Simulation summary

At the DFT (PBEsol) level, Zn_5 on clean β-Si3N4(0001) (lowest-energy structure found, unreacted with the surface) (remark: the same calculation in r2SCAN+rVV10 missed its lab check; the surface is metastable, as it has a lower form) shows an E_f/atom, referenced to the bulk metal of -0.34 eV, a mean adsorption energy per atom relative to free atoms (positive = exothermic) of 1.92 eV and an E_frag (3 + 2 atoms, fragments adsorbed) of -0.18 eV.
At the r2SCAN+rVV10//rev-vdW-DF2 level, the CHC* → CH* + C* step on the mixed Mo/Si-terminated (110) surface of tetragonal MoSi2 (remark: not checked against measurements) shows a reaction energy with each species adsorbed separately of -1.22 eV.
At the r2SCAN+rVV10 level, the reaction Ge-O-H* + SiH(NMe2)3 → Ge-O-SiH(NMe2)2* + HNMe2 (next cycle's ligand exchange; following O-H* + GeCl4 → O-GeCl3* + HCl and then O-GeCl3* + H2O → O-GeCl2(OH)* + HCl and then O-GeCl2(OH)* + H2O → O-GeCl(OH)2* + HCl and then O-GeCl(OH)2* + H2O → O-Ge(OH)3* + HCl; the grafted Ge is bonded to one O of the surface) on OH-terminated α-cristobalite SiO2(101) with 4.9 OH nm⁻² as single silanols (1.63 nm² surface cell) shows an equilibrium length of the product's newly created Si-O bond of 1.65 Å.
According to dielectric-dependent range-separated hybrid r2SCAN, zinc atom replacing hafnium in a free-standing 1T-HfS2 monolayer has a maximum stable defect charge q_max of 2 e and a minimum stable charge state of -2 e.
According to DD-r2SCAN, a nearest-neighbor Mg_Hf–Ti_Hf pair in monoclinic HfO2 in No. 14 (total magnetization (μB): 1 for q = -1, 0 for q = -2) (remark: one charge is never the lowest (negative U); such values missed their lab check) has an energy of the effective phonon mode at charge -1, 1D configuration coordinate for the -1/-2 transition of 29 meV, a Franck–Condon relaxation energy in charge state -2 after a vertical transition from charge state -1 of 1.50 eV, a Huang–Rhys factor for lattice relaxation after the charge-state change -1 → -2, evaluated in charge state -2 of 41, an energy of the effective phonon mode at charge -2, 1D configuration coordinate for the -1/-2 transition of 32 meV and a FWHM at 0 K of the luminescence from electron capture by a centre of charge -1 of 0.57 eV.
According to LAK on r2SCAN geometries, a Ga atom (bonded to 4 O and 1 H; to 4 O without the defect; 1.78 Å from the defect) at an O vacancy holding two H (charge 0; as two H on metals; the missing O was bonded to 3 Ga; nearest metals Ga at 1.7 Å, Ga at 1.9 Å, Ga at 2.0 Å, Ga at 3.2 Å and Zn at 3.2 Å) in a-GaZnO (Ga:Zn = 5:1) (remark: such values missed their lab check; a learned potential made the glass; includes a lasting rearrangement of the glass) has a ⁷¹Ga quadrupolar coupling constant C_Q of 18.6 MHz.
According to r2SCAN ΔSCF on r2SCAN+rVV10 geometries, an N atom (in N2, which has no bond to the surface; bonded to N; one of 2 alike) of reacted N2O (split into N2 (with no bond to the surface) and O (on Si)) on Si(100)-(2×1), with one NH2 and one H on each dimer, and every NH2 on the same side of the row (coverage 0.85 per nm²) (remark: not checked against measurements; other products may be lower; less sure, as electrons probably drifted into a level that the hole pulls down; a charge-transfer final state, so the main line may lie higher) has a N 1s binding energy minus that of N bonded to N in gaseous N2O of -3.03 eV and a final-state effect on the nitrogen 1s core-level shift from nitrogen bonded to another N atom in an isolated N2O molecule of -3.20 eV.
At the r2SCAN meta-GGA level, a Zn atom (bonded to 4 O; 2.37 Å from the defect) at interstitial H (charge -1; as a hydroxyl; nearest metals Zn at 2.4 Å, In at 2.6 Å, In at 2.7 Å, Zn at 2.8 Å and In at 2.9 Å) in a-InZnO (In:Zn = 2:1) (remark: such values missed their lab check; a learned potential made the glass; it may ionize in a larger cell; metals trap two of the electrons, and in HSE06 such forms are almost never as stable as charge +1; includes a lasting rearrangement of the glass) shows a QCC C_Q for Zn-67 of 18.6 MHz and an asymmetry parameter η of the electric field gradient tensor of 0.71.
According to HSE06 hybrid DFT, an H at an O vacancy site in amorphous In W oxide with In and W in the atomic ratio 14:1 (n-type limit (EF at the CBM), references ½O2 and ½H2) (remark: a learned potential made the glass; not checked against measurements; single trapped electrons weren't searched, and may be lower in hybrids) has a σ of the defect formation energy E^f over all sampled sites for q = +1 of 0.37 eV.
At the RPBE//rev-vdW-DF2 level, the reaction NiCp(NO)* → Ni(Cp)* + NO* on Ni-terminated δ-Ni2Si(100) (axes b < a < c) precovered with 5.7 CH3 per nm² (1.05 nm² surface supercell) (remark: the layer rearranges into a higher form than its reference, and a lower one may exist; DFT didn't follow the whole path; the reactant is unbound in this method, so this means little) shows an activation energy from the adsorbed reactant of 0.52 eV.
According to r2SCAN meta-GGA, N on S's site next to Nb on Mo's site in 2H-MoS2 in P63/mmc (2H polytype, at the measured lattice, charge -1, Cs symmetry, local vibrational mode: the 4th highest of 4, mostly of atoms other than the defect's N, in a phonon gap) has a fractional contribution to the mode kinetic energy from a Nb neighbour 2.03 Å away from the N of the defect of 0.22, a fractional contribution to the mode kinetic energy from a Mo neighbour 2.00 Å away from the N of the defect of 0.20 and a fractional contribution to the mode kinetic energy from a Mo neighbour 2.01 Å away from the N of the defect of 0.18.
At the r2SCAN meta-GGA level, Hf on Mo's site in MoP in P-6m2 shows a q_Bader(Hf) of 1.63 e, an atomic magnetic moment of hafnium of 0 Bohr magnetons, a relaxation volume of 6.4 Å3, a closest Hf-P contact of 2.53 Å and a closest Hf-Mo contact of 3.20 Å.
At the ωB97X-D3(BJ) level, the product complex of the gas-phase ligand exchange Ir(hfac)(CO)2 + SiH2Cl2 → IrCl(CO)2 + SiH2ClOC(CF3)(CHC(CF3)(O)) (singlet; hfac: hexafluoroacetylacetonate) shows a S − ΣS(free reactants) at 298 K, 1 bar of -176.3 J/(mol K), an Ir···Cl separation in the additional bonding contact between the reactants of 2.40 Å, a bond order (Mayer) of the additional Ir···Cl bonding interaction between the reactants of 0.46 and a Hirshfeld charge of the first reactant fragment of 0.09 e.
According to rev-vdW-DF2, atomic P on the Si-terminated NbSi2(10-12) surface (1.0 P atoms/nm², most stable site) has a vertical offset of P above the highest atoms of the clean substrate of 0.78 Å, a distance between P and the closest Si atom of 2.24 Å, a distance between P and the closest Nb atom of 2.66 Å and a Bader net atomic charge Q(P) of -1.00 e.
At the ωB97M-V/SMD//B3LYP-D4 level, the aqueous cleavage of the Si-O bond of Si(CF3)(OH)2-OSiH3 (a cluster model of a low-k film or a silane's monolayer) by OH⁻ (3 further explicit waters, etchant at 1 mol/L, associative path) (remark: this method missed its lab check) shows a free energy of the pre-reaction complex with respect to the isolated reactants at 25 °C of -35.9 kJ mol⁻¹, a G_rel of the 1st TS (Si–O formation with 2-fold H transfer, 25 °C, separated reactants as reference) of 12.2 kJ mol⁻¹, a Gibbs free energy change for forming the intermediate adduct from the separated reactants at 25 °C of -50.9 kJ mol⁻¹, a Gibbs free energy of TS2 (Si–O bond cleavage) relative to the separated reactants at 25 °C of -4.0 kJ mol⁻¹ and a Gibbs energy ΔG of the post-reactive complex relative to the reactants at infinite separation (25 °C) of -27.5 kJ mol⁻¹.
At the HSE06 hybrid DFT level, missing O atom near the interface of a HfO2 film on GaAs(110) (distance into GaAs from interface 1 of 0.0 Å, interface 1 being the upper (110) face of GaAs against HfO2, neighbours 1 Ga + 1 Hf) (remark: one site in one model; a metastable level; this method missed its lab check) shows an Et − Ev (0/-1), a-HfO2 of 4.74 eV, an EC − Et (0/-1, a-HfO2) of 0.82 eV, a thermodynamic charge-state transition energy (-1/-2) from the valence band top of GaAs of 1.23 eV, a distance below the GaAs CBM of the Fermi level at which charge states -1 and -2 have equal formation energy of 0.02 eV, an Et − Ev (-1/-2), a-HfO2 of 4.72 eV and an EC − Et (-1/-2, a-HfO2) of 0.83 eV.
According to ωB97M-V/C-PCM//B3LYP-D4 with no outer waters and a literature proton hydration energy, the aqueous acid–base equilibrium [Y(C6H5O7)(H2O)5] ⇌ H⁺ + [Y(C6H4O7)(H2O)5]⁻ (ligand, in any protonation state: citrate) (remark: the same calculation in ωB97M-V/SMD missed its lab check) has a dissociation constant (pKa, 25 °C) of 12.6.
According to HSE06 hybrid DFT, Al on Zr's site next to Ta on Zr's site in monoclinic ZrO2 in P21/c (charge -1, spin 1/2, about C1 symmetry, nucleus: O with 1 Ta at 2.02 Å and 2 Zr at 2.12 to 2.14 Å, 2.02 Å from the atom with the most spin) has a ¹⁷O HFC principal value Aii (lowest in magnitude) of -2.12 MHz, a ¹⁷O principal hyperfine coupling constant (middle by magnitude) of 5.03 MHz, a ¹⁷O A-tensor eigenvalue of largest magnitude of 6.83 MHz and a core correction A1c to the ¹⁷O Fermi-contact hyperfine coupling of 0.29 MHz.
According to HSE06 hybrid DFT, interstitial oxygen near the interface between amorphous Al2O3 and the underlying amorphous InGaZn4O7 (6.4 Å into amorphous InGaZn4O7 from interface 2, bonded to 3 In at charge 0 and to 3 In at charge -2, EF at the VBM of amorphous InGaZn4O7, O2 molecule reference) (remark: one site in one model; its depth differs with its charge; not checked against measurements) has a formation energy of the defect with charge q = -1 of 3.09 eV.
According to B2GP-PLYP-D3(BJ)//ωB97X-D3(BJ), the gas-phase dissociation TeH(OtBu) → Te(OtBu) + H (remark: not checked against measurements) has a BDE(0 K) of 2.50 eV.
According to LAK on r2SCAN geometries, an O atom (bonded to 2 Ga and 1 Zn at 1.83 to 1.94 Å) in amorphous 3:2:1 indium-gallium-zinc oxide (melt-quench model no. 5, without defects) (remark: such values missed their lab check; a learned potential made the glass) has an oxygen-17 quadrupolar coupling C_Q of 5.40 MHz.
At the optB86b-vdW on r2SCAN geometries level, K diffusing by the vacancy mechanism in RhAl in No. 221 (Rh-site substitutional–vacancy pair, vacancy also on the Rh site) (remark: not checked against measurements; an upper bound; activation energies built on it missed their lab check) shows a barrier to long-range 3D migration of 3.11 eV and an E_saddle,max (solute hops) − E_min (solute–vacancy pair) of 0.62 eV.
According to G0W0@ωB97X-D3(BJ)//ωB97X-D3(BJ), gaseous Pb(OH)4 (name: tetrahydroxolead) (remark: not checked against measurements) has a vertical ionization energy from occupied level 8 (counted from the HOMO, degenerate levels as one) of 31.1 eV.
At the DFT (PBEsol) level, intergranular diffusion of Mo along the Σ5 (310)[001] symmetrical tilt boundary in fcc Rh (remark: the same calculation in r2SCAN missed its lab check) shows a solute segregation energy from the preferred site in bulk rhodium (negative for binding) of -0.20 eV.
According to RPBE//rev-vdW-DF2, RhF6 adsorbed on Si-terminated MnP-type RhSi(011) (axes b < a < c) precovered with 3.8 N(CH3)2 per nm² (1.58 nm² surface supercell) (remark: the same calculation in rev-vdW-DF2 missed its lab check on clean surfaces; the layer rearranges into a higher form than its reference, and a lower one may exist) has an adsorption energy ΔE_ads (exothermic negative) of -5.28 eV.
According to r2SCAN+rVV10 with HSE06 band edges, O_Te in BiSbTe3 in No. 10 (ordered alloy, 2n, first shell of 1 Sb plus 2 Bi averaging 3.04 Å) (remark: a lower state may be missing; this method missed its lab check) has an only stable charge state q of 0.00 e.
At the binary-encounter-Bethe (BEB) theory on G0W0 levels//ωB97X-D3(BJ) level, gaseous NiCl2(NHMe2) (name: dichloro(dimethylamine)nickel) (remark: not checked against measurements) shows an electron-impact ionization rate constant (Maxwellian EEDF, Te = 2 eV) of 3.7e-16 m³/s, an electron-impact ionization rate constant (Maxwellian EEDF, Te = 3 eV) of 3.2e-15 m³/s, an electron-impact ionization rate constant (Maxwellian EEDF, Te = 5 eV) of 2.2e-14 m³/s and an electron-impact ionization rate constant (Maxwellian EEDF, Te = 10 eV) of 1.2e-13 m³/s.
According to DD-PBE0 on HSE06 geometries, a nearest-neighbor Ge_Ga–Vac_N pair in GaN (charge +1, spin 1/2, about C3v symmetry, nucleus: N with 4 Ga at 1.94 to 1.96 Å, 4.56 Å from the atom with the most spin, mean of 6 alike) has an isotropic ¹⁴N hfcc of 1.06 MHz, a ¹⁴N anisotropic hyperfine constant b (A∥ = a + 2b) of 0.21 MHz, a ¹⁴N NQCC of -0.06 MHz and a spin-up minus spin-down electron count in the atom's Voronoi cell of 0.004 electrons.
According to r2SCAN+rVV10, AlN(0001), with three F for every four top Al atoms, after adsorbing 2.0 HF per nm² (1.00 nm² cell) (remark: a rebuilt layer, which a real surface needn't reach; the polar slab has an unscreened field) has a nbb,broken per simulation cell of 4.
At the DD-r2SCAN level, Cu_i in alpha-Al2O3 (total magnetization (μB): 0 for q = +1, 1 for q = 0) (remark: one charge is never the lowest (negative U)) shows a (+1/0) charge transition level above the VBM of 8.89 eV and a (+1/0) charge transition level below the CBM of 1.26 eV.
According to a mean-field microkinetic model on optB88-vdW//rev-vdW-DF2 (worse than guessing on published processes), W deposition on an W(110) substrate by thermal ALD with sequential exposures to WCl6 and then CH3OH (doses: 10 Pa for 2 s then 100 Pa for 10 s, with 5 s purges) (remark: this model missed its lab check; saturation is unsure, as dense layers rebuild the surface; no growth of W, with solid WCl4 favoured; that may be false, as this functional puts deposition too far uphill) has a net GPC (W, 100 °C) of 0.00 atoms/nm².
According to HSE06 on r2SCAN geometries, a Zn atom (bonded to 4 O and 1 H; to 4 O without the defect; 1.92 Å from the defect) at interstitial H (charge -1; as H on metal; nearest metals Zn at 1.5 Å, Zn at 1.8 Å, Zn at 1.9 Å, Zn at 2.9 Å and Zn at 3.4 Å) in amorphous 2:1:3 indium-gallium-zinc oxide (remark: such values missed their lab check; a learned potential made the glass; usually not the lowest form at this charge; includes a lasting rearrangement of the glass) has a QCC C_Q for Zn-67 of 17.1 MHz.